DFT results

* Ta2Se3 in P21/m, -1.5% biaxial strain in the (100) plane: AM05 density of states within about 0.2 eV of the Fermi level 0.389 states/eV per atom